* P on Se's site in free-standing monolayer 1T-HfSe2: DFT-HSE06 (remark: depends on the cell's size; a lower bound, as the guest's own compounds aren't counted; not checked against measurements) formation energy in the neutral charge state in the Hf-rich limit, with P referenced to black P 0.13 eV, formation energy in the neutral charge state in the Se-rich limit, with P referenced to black P 2.45 eV
* polar orthorhombic (Pca21) ZrO2 with Ge on 6.25% of the cation sites, at zero stress, one Zr30Ge2O64 SQS realization, spatially uniform switching, roles of polar and spacer layers exchanged: r2SCAN+rVV10 volume per cation site at the transition state 33.85 Å3, calculated electronic band gap (at the transition state) 4.5 eV
* single Sn atom on free-standing monolayer 1H-MoSe2 with a V_MoSe3 vacancy complex (one Mo and three neighbouring Se, cut from the upper face): rev-vdW-DF2 on r2SCAN+rVV10 geometries (remark: the same calculation in r2SCAN+rVV10 missed its lab check) binding strength at the deepest site, measured from the isolated atom (positive if bound) 3.27 eV, energy of the lowest-energy site referenced to the adatom on the pristine sheet -2.16 eV
* 4H-SiC, (As_Si–O_C) defect complex, minimum-energy configuration at every charge state: DFT-r2SCAN (remark: not checked against measurements) relaxation volume (charge state +1, electron reservoir at the VBM) 4.2 Å3, relaxation volume ΔV_rel of the +1 charge state, Fermi energy at the conduction band edge 4.6 Å3, strain derivative of the defect formation energy, dE_f/dε, for biaxial tension in the (001) plane, q = +1, EF at the VBM -198 meV/%, rate of change of the formation energy with uniaxial-stress tensile strain along [100], q = +1, Fermi energy at the valence band edge, lowest value over orientations -129 meV/%, max. dE_f/dε over orientations (uniaxial stress ∥ [100], tensile ε > 0, q = +1, EF = E_VBM) 21 meV/%
* O atom transfer from adsorbed MoOCl3 to the Si-terminated (112) surface of tetragonal MoSi2, leaving MoCl3*: r2SCAN+rVV10//rev-vdW-DF2 (remark: the same calculation in rev-vdW-DF2 missed its lab check; the saddle has no imaginary mode on a rigid slab; it probably has a faster way to split) forward activation barrier from the adsorbed reactant 0.70 eV, energy of the activated complex relative to the reactant in the gas phase -2.67 eV
* gas-phase dissociation Ta(NMe2)5⁻ → Ta(NMe2)4 + NMe2⁻: ωB97M-V//ωB97X-D3(BJ) (remark: not checked against measurements; the ion is at best metastable) ΔE of dissociation at 0 K 2.31 eV
* interstitial H in amorphous In-Zn-O with an In/Zn atomic ratio of 1/3, per-site values, averaged: HISS + transition-state theory with r2SCAN prefactors (remark: a learned potential made the glass; not checked against measurements) order of magnitude (log10) of the per-second rate at which the proton moves to another O by its lowest-barrier hop at 100 °C, charge state +1 5.2, order of magnitude (log10) of the per-second rate at which the proton moves to another O by its lowest-barrier hop at 250 °C, charge state +1 7.4, order of magnitude (log10) of the per-second rate at which the proton moves to another O by its lowest-barrier hop at 400 °C, charge state +1 8.7
* amorphous InGaZnO4, O atom (bonded to 2 In, 1 Ga and 1 Zn at 1.94 to 2.24 Å), defect-free, quenched sample 1: LAK on r2SCAN geometries (remark: such values missed their lab check; a learned potential made the glass) ¹⁷O NMR quadrupolar coupling parameter C_Q -1.63 MHz